{"compound": "potassium–bismuth neutral-atom pair in isolation", "system": "spin treatment: unrestricted, state: lowest found", "method": "scalar-relativistic Hartree-Fock", "remark": "unlike r2SCAN's", "number of unpaired electrons (nα − nβ) at r = 0.6 Å": 4, "number of unpaired electrons (nα − nβ) at r = 2.2 Å": 2}
{"compound": "gas-phase dissociation GeH3(SiMe3) → GeH2(SiMe3) + H", "method": "PBE0-D3(BJ)//ωB97X-D3(BJ)", "remark": "not checked against measurements", "bond strength (BDE, 0 K) [eV]": 3.31}
{"compound": "underdense amorphous InGaZnO4 of density 5.24 g/cm³", "system": "O atom (bonded to 1 In, 1 Ga and 1 Zn; 2.89 Å from the defect) at an O vacancy holding two H (charge 0; as two H on metals; the missing O was bonded to 2 Ga and 2 Zn; nearest metals Ga at 1.8 Å, Zn at 2.1 Å, Ga at 2.7 Å, Zn at 2.7 Å and Zn at 3.6 Å)", "method": "r²SCAN", "remark": "such values missed their lab check; a learned potential made the glass; includes a lasting rearrangement of the glass", "C_Q(¹⁷O) [MHz]": 3.36, "ηQ": 0.38}
{"compound": "bare (100) face of TiN", "system": "reaction ZnEt2 → C4H9Zn* + H* (by C-H scission, with the H going to the surface's N; ZnEt2 = diethylzinc), at a gas pressure of 10 Pa, in a 1.16 nm² simulation cell", "method": "transition-state theory on optB88-vdW//r2SCAN+rVV10", "remark": "r2SCAN+rVV10 missed its lab check on sticking probabilities; with estimated vibrations", "log10 of the rate constant from the adsorbed state in s⁻¹ at 250 °C": 0.4}
{"compound": "amorphous Ta2O5 with 4.7 OH per nm²", "system": "reaction [C2H5O]* + HfCl4 → Cl* + [C2H5O]HfCl3 at a full inhibitor layer of ethanol (bound by EtOH + OH* → C2H5O* + H2O; 4.7 per nm²), 1.27 nm² cell", "method": "rev-vdW-DF2//r2SCAN+rVV10", "remark": "not checked against measurements; in the adsorbed product the ligand only bridges to the surface; one patch of a glass that a learned potential made; the slab has a lower form", "reaction energy before product desorption, relative to the separated reactants [eV]": -0.97}
{"compound": "bare Ru(0001)", "system": "surface Ru atom (bonded to 9 Ru, and to Cl of the adsorbate; level with the adsorbate-free surface's top heavy atom; one of 4 alike) beside intact adsorbed TaCl5, coverage 0.99 per nm²", "method": "r2SCAN ΔSCF on r2SCAN+rVV10 geometries", "remark": "its lab check passed, but had no case like this", "binding energy Eb of the ruthenium 3d5/2 level with respect to the Fermi energy after calibration to one experimental line [eV]": 279.65, "ΔEB(Ru 3d5/2) relative to the substrate line [eV]": -0.35, "ΔBE_initial(Ru 3d5/2) vs. substrate peak [eV]": -0.29, "relaxation contribution to the Ru 3d5/2 chemical shift with respect to the substrate peak [eV]": -0.06}
{"compound": "amorphous SiO2 with 4.1 OH per nm²", "system": "reaction O-H* + RuCpEt(CO)2 → O-RuEt(CO)2* + CpH (RuCpEt(CO)2 = dicarbonyl(cyclopentadienyl)(ethyl)ruthenium) at a full inhibitor layer of (dimethylamino)trimethylsilane (bound by SiMe3(NMe2) + H* → SiC3H9* + C2H7N; 2.8 per nm²), 1.45 nm² cell, gas at 10 Pa", "method": "transition-state theory on r2SCAN+rVV10", "remark": "not checked against measurements; a higher saddle may lie on the way; an unconfirmed saddle; one patch of a glass that a learned potential made; the slab has a lower form; with estimated vibrations", "Ea(from adsorbed state, 250 °C) in the Arrhenius rate law [eV]": 3.08, "log10(ν / s⁻¹) of the reaction out of the adsorbed state at 250 °C": 12.0, "log10 of the rate constant from the adsorbed state in s⁻¹ at 250 °C": -17.7, "log10 of the backward rate constant (s⁻¹) at 250 °C": 8.1, "lg of the reactive collision probability at the surface at 250 °C": -31.0}
{"compound": "β-Si3N4", "system": "P_Si defect, total spin moment of 1 μB in the 0 charge state and 0 μB in the -1 charge state, with a metastable structure in the 0 charge state", "method": "HSE06", "remark": "one charge is never the lowest (negative U); it has rearranged away from the named sites", "(−1/0) defect level above the top of the valence band [eV]": 3.25, "(−1/0) defect level below the bottom of the conduction band [eV]": 2.52}
{"compound": "Rh(CO) adsorbed on Rh(111) precovered with 9.9 AlCl per nm²", "system": "1.01 nm² cell", "method": "rev-vdW-DF2", "remark": "this method missed its lab check on clean surfaces; the surface itself rearranges; the layer rearranges into a higher form than its reference, and a lower one may exist", "ΔE_form (ref. Rh(s), CH4(g), H2O(g), H2(g)) [eV]": 2.27, "weakening of adsorption relative to the clean surface (positive if weaker) [eV]": 0.22}
{"compound": "gas-phase reaction MoCl4 + H2 → MoHCl3 + HCl", "method": "ωB97M-V//PBE0-D3(BJ)", "remark": "not checked against measurements; oxidative addition wasn't searched", "single-step enthalpy of the transition state relative to separated reactants at 298 K [kJ mol⁻¹]": 129.6, "ΔG^‡ at 298 K, 1 bar for one step, referenced to isolated reactants [kJ mol⁻¹]": 160, "ΔG^‡ at 500 K, 1 bar for one step, referenced to isolated reactants [kJ mol⁻¹]": 181, "ΔG^‡ at 700 K, 1 bar for one step, referenced to isolated reactants [kJ mol⁻¹]": 203}
{"compound": "Al(CH3)3Cl* + WOCl3* → Al(CH3)2Cl* + WO(CH3)Cl3* on W(110)", "method": "harmonic transition-state theory on RPBE//rev-vdW-DF2", "remark": "a bond is so stretched that an adsorbate may be little more than its pieces; the barrier may be far too high, as the path may not begin at the reactant's lowest pose; only an estimate, as no saddle converged; further bonds break past the saddle", "200 °C forward rate constant per site at unit coverages, log10(k/s⁻¹)": -17.7, "300 °C forward rate constant per site at unit coverages, log10(k/s⁻¹)": -12.1, "400 °C forward rate constant per site at unit coverages, log10(k/s⁻¹)": -8.1}
{"compound": "GaSb", "space_group": "F-43m, cubic", "system": "Sc_Ga at the (110) APB, charge state 0, relative to its bulk site", "method": "PBEsol on rescaled r2SCAN geometries (VASP)", "remark": "not checked against measurements", "site energy ΔE with a coordination shell of 1 Ga and 3 Sb, 1.0 Å from the central plane of the planar defect [eV]": 0.496, "segregation energy at a site with 4 antimony neighbours, 3.3 Å from the fault centre [eV]": -0.039}
{"compound": "interstitial O2 molecule in a-InGaZnO of composition In:Ga:Zn = 5:1:6", "system": "at a site beside a void where it rests at charge 0 as a triplet O2 molecule, with O bonded to Zn at 2.33 Å, and O bonded to In at 2.56 Å, Fermi level at the conduction band minimum, against O2 gas", "method": "DD-PBE0", "remark": "a learned potential made the glass; not checked against measurements, and a related check on crystals missed; without dispersion; one site in one model", "charged-state formation energy (q = 0) [eV]": 1.50, "charged-state formation energy (q = -2) [eV]": -0.16}
{"compound": "the aqueous conversion of [In(C3H7NO2)(OH)(H2O)4]²⁺ (octahedral, singlet, ligand bound by 1 carboxyl O, protonated at amine N) to [In(C3H6NO2)(H2O)4]²⁺ (octahedral, singlet, ligand bound by 1 amine N and 1 carboxyl O)", "system": "balanced by liquid water; ligand, in any protonation state: β-alaninate", "method": "PBE0-D3(BJ)/SMD//B3LYP-D4 with no outer waters", "remark": "not checked against measurements", "standard ΔG at 25 °C [kJ mol⁻¹]": -1.2}
{"compound": "silicon (111) surface with one Si–H bond per top-layer atom", "system": "reaction Si-H* + MgCp2 → Si-Mg(C5H5)* + CpH (ligand exchange on a hydrogen-ended surface), in-plane supercell area of 1.15 nm²", "method": "rev-vdW-DF2//r2SCAN+rVV10", "remark": "not checked against measurements", "reactant adsorption energy (negative if bound) [eV]": -0.39, "E_rxn (non-interacting reactants to non-interacting products) [eV]": 0.49, "reaction energy from isolated reactants to adsorbed products (before desorption) [eV]": 0.11, "ΔE_des (gaseous product) [eV]": 0.39}
{"compound": "hydrogenated amorphous silicon carbonitride (SiCN:H) with 21% H (modelled as Si46N32C26H28)", "system": "one NH3 molecule, at one cell's bottleneck, in a ring of 11 Si, 5 C and 6 N atoms, centred 1.79 Å from the nearest atom of the undisturbed glass, closest contact H to N 1.85 Å", "method": "transition-state theory on r2SCAN+rVV10", "remark": "not checked against measurements; the glass is a bond-switching model; for the intact gas, which may also react with the glass; uncertain by an order of magnitude or more; a real film may be far more permeable", "log_10 of the 200 °C dilute-gas permeability through that cell, expressed in mol s⁻¹ m⁻¹ Pa⁻¹": -20.4, "log_10 of the 400 °C dilute-gas permeability through that cell, expressed in mol s⁻¹ m⁻¹ Pa⁻¹": -18.8}
{"compound": "gas-phase dissociation SnH2(tBu) → SnH2 + tBu", "method": "B2GP-PLYP-D3(BJ)//ωB97X-D3(BJ)", "remark": "not checked against measurements", "bond strength (BDE, 0 K) [eV]": 1.36}
{"compound": "isolated slab with 8 metal-atom layers built from bulk ferroelectric Pca21 HfO2 in the (110) orientation", "system": "polarization along c, H2O adsorbed on both sides, 3 per side per 36 Å² surface cell", "method": "r2SCAN on r2SCAN+rVV10 geometries", "remark": "not checked against measurements; sensitive to the arrangement of H", "absolute difference in E_vac between the top and bottom surfaces [eV]": 0.01}
{"compound": "manganese–nickel neutral-atom pair in isolation", "system": "collision: head-on, energy: CM frame, electronic state: lowest found", "method": "scalar-relativistic CCSD(T)", "remark": "not checked against measurements", "minimum interatomic separation R_min in a collision at 30 eV [angstrom]": 1.158, "minimum interatomic separation R_min in a collision at 100 eV [angstrom]": 0.920, "minimum interatomic separation R_min in a collision at 300 eV [angstrom]": 0.712, "minimum interatomic separation R_min in a collision at 3000 eV [angstrom]": 0.3649}
{"compound": "shorted KNbO3-based FeCAP (P4mm phase, (001) orientation) with Ag(001) electrodes", "system": "17 cation planes thick, ending in NbO2, fcc Ag strained to fit the film, abrupt single-domain model, polarity named as it started, planes counted from the interface that the polarization points away from", "method": "r2SCAN+rVV10", "remark": "not checked against measurements; the film lost most of its polarization as it relaxed", "out-of-plane polar cation–anion displacement in cation layer 13 [angstrom]": -0.12, "out-of-plane polar cation–anion displacement in cation layer 14 [angstrom]": -0.10, "out-of-plane polar cation–anion displacement in cation layer 15 [angstrom]": -0.19, "out-of-plane polar cation–anion displacement in cation layer 16 [angstrom]": -0.14, "out-of-plane polar cation–anion displacement in cation layer 17 [angstrom]": -0.23}
{"compound": "clean Si(001)-(2×1) surface", "system": "reaction SiH4(g) → SiH3* + H* (dissociative adsorption; SiH3 goes to the Ge atom and H to the Si atom) at neighbouring atoms of two dimers in one row (bare Si and bare Ge), A = 2.36 nm² per surface cell", "method": "HSE06-D3(BJ)//r2SCAN+rVV10", "remark": "r2SCAN+rVV10 missed its lab check on barriers; a state with two lone dangling bonds may have a lower, spin-polarized form", "ΔE‡ (from the adsorbed state) [eV]": 0.63, "energy of the transition state above the separated reactants [eV]": 0.09, "activation energy for the back reaction [eV]": 1.91, "overall activation energy, largest rise from any state to a later one [eV]": 0.63}
{"compound": "tetragonal PbTiO3", "space_group": "P4mm, tetragonal", "system": "Ni_Pb defect", "method": "r2SCAN with HSE06 band edges + a polaron self-interaction correction", "remark": "less sure for a partly filled d or f shell; the host's gap is unsure; this method missed its lab check", "(0/+1) defect level above the top of the valence band [eV]": 0.99, "(0/+1) defect level below the bottom of the conduction band [eV]": 2.06}
{"compound": "gas-phase proton-transfer reaction SiH2Cl2 + HI → SiHCl2I + H2", "method": "PBE0-D3(BJ)//ωB97X-D3(BJ)", "ΔH_rxn at 298 K [kJ mol⁻¹]": -65.6}
{"compound": "gaseous SiMe3I", "system": "name: iodotrimethylsilane", "method": "PBE0-D3(BJ)//ωB97X-D3(BJ)", "remark": "not checked against measurements", "vertical IE [eV]": 9.03, "adiabatic IP [eV]": 8.77}
{"compound": "wurtzite ZnO with Mg on 16.7% of the cation sites", "system": "(0001) film at -1% biaxial strain, one quasi-random Zn40Mg8O48 cell, lowest unconstrained path found for polarization reversal in 48 formula units", "method": "PBEsol", "remark": "not checked against measurements", "energy barrier to polarisation reversal, ΔEb [meV per formula unit]": 59.6}
{"compound": "TaSi2", "space_group": "P6_222, hexagonal", "system": "Mg_Si defect, rich conditions defined by equilibrium with the elemental solids or by vacancy formation energies falling to zero, other intermetallic or compound phases disregarded", "method": "RPBE on r2SCAN geometries", "remark": "not checked against measurements", "dissolution energy of Mg from bulk Mg (Ta-rich) [eV]": 0.56, "dissolution energy of Mg from bulk Mg (Si-rich) [eV]": 1.22}
{"compound": "bare (111)-oriented copper surface", "system": "C atom (bonded to 3 H and C; one of 3 alike) of intact adsorbed GaEt3, coverage 1.14 × 10¹⁴ cm⁻²", "method": "r2SCAN on r2SCAN+rVV10 geometries", "Bader effective charge of carbon in the ground state [e]": 0.03, "QTAIM charge of C in the presence of the core hole, including the hole's charge [e]": -1.09, "change in adsorbate Bader electron population from the ground state to the core-hole state (overestimates electron transfer)": 0.45}
{"compound": "gaseous Zr(NMe2)4(CO)", "method": "PBE0-D3(BJ)", "minimum Zr-N distance from the central atom to a ligand [angstrom]": 2.059, "longest Zr-N bond length, centre to ligand [angstrom]": 2.072, "coordination bond length Zr-C, central atom to ligand [angstrom]": 2.590, "q_IAO of the central Zr [e]": 1.33, "net atomic charge of the central zirconium atom by Bader partitioning [e]": 2.41}
{"compound": "W at the Σ7 (321)[-111] symmetric tilt grain boundary in bcc Mo", "system": "substituting for Mo, 1.08 solute atoms per nm²", "method": "LAK + Landauer transport", "remark": "the same calculation in r2SCAN missed its lab check on pure metals' clean boundaries; the solute hardly binds there; the solute's site lies off the boundary plane; may not be converged", "solute-induced increase in specific grain boundary resistance [fΩ m²]": 0.018, "specific resistance (resistance × area) [fΩ m²]": 0.820, "mean electron reflectance [%]": 48.4, "conductance per area from the Landauer formula [×10¹⁵ S/m²]": 0.5911}
{"compound": "the product complex of the gas-phase ligand exchange Si(CH3)4 + BH3 → SiH(CH3)3 + BH2CH3", "system": "singlet", "method": "PW6B95-D3(BJ)//ωB97X-D3(BJ)", "remark": "not checked against measurements", "H_rel (298 K, separated reactants as zero) [kJ mol⁻¹]": -47.6}
{"compound": "zinc-blende InP", "space_group": "F-43m", "system": "Au on In's site, net spin 2 μB at charge 0 and 1 μB at charge -1", "method": "HSE06", "remark": "the spin is unsure; from an extrapolated curve; such barriers missed their lab check, and real ones can be far lower", "classical electron capture barrier at charge 0 from the configuration coordinate diagram [eV]": 0.98, "classical hole capture barrier at charge -1 from the configuration coordinate diagram [eV]": 0.21}
{"compound": "wurtzite-type Al0.67Sc0.33N containing Ge at 6.25% of cation sites and charge-balancing cation vacancies at 2.08% of cation sites", "system": "cell and ions relaxed to zero stress, one Al28Sc16Ge3N48 SQS cell, single ferroelectric domain", "method": "r2SCAN+rVV10", "remark": "not checked against measurements", "C11 [GPa]": 294, "C12 [GPa]": 142, "C13 [GPa]": 123, "C33 [GPa]": 202, "C44 [GPa]": 96}